First-principles data

With r2SCAN meta-GGA, we obtain for PrRe2 (P6_3/mmc, hexagonal) a per-atom electron population of the occupied Pr(5d) states of 2.4, a normalized first moment of the occupied Pr 5d projected density of states about E_F of -2.41 eV, a per-atom electron population of the occupied Re(5d) states of 5.9 and a normalized first moment of the occupied Re 5d projected density of states about E_F of -2.55 eV.
Calculations on TmNiGe (Pnma, orthorhombic) with r2SCAN meta-GGA yield a per-atom electron population of the occupied Tm(5d) states of 2.2, a normalized first moment of the occupied Tm 5d projected density of states about E_F of -2.81 eV, a per-atom electron population of the occupied Ni(3d) states of 8.8, a normalized first moment of the occupied Ni 3d projected density of states about E_F of -1.92 eV, a per-atom electron population of the occupied Ge(4s) states of 1.3 and a normalized first moment of the occupied Ge 4s projected density of states about E_F of -9.08 eV.
With r²SCAN+U+rVV10, we obtain for Tl5Ti2Cl12 (C2) a per-atom electron population of the occupied Tl(6s) states of 1.9, a normalized first moment of the occupied Tl 6s projected density of states about the VBM of -3.57 eV, a per-atom electron population of the occupied Tl(6p) states of 0.8, a per-atom electron population of the occupied Ti(3d) states of 2.4, a per-atom electron population of the occupied Cl(3p) states of 5.4 and a normalized first moment of the occupied Cl 3p projected density of states about the VBM of -2.95 eV.
Calculations on La4Mg5Ge6 (Cmc21) with r2SCAN meta-GGA yield a per-atom electron population of the occupied La(5d) states of 2.1, a normalized first moment of the occupied La 5d projected density of states about E_F of -2.24 eV, a per-atom electron population of the occupied La(4f) states of 0.2, a normalized first moment of the occupied La 4f projected density of states about E_F of -1.32 eV, a per-atom electron population of the occupied Ge(4s) states of 1.5 and a normalized first moment of the occupied Ge 4s projected density of states about E_F of -8.21 eV.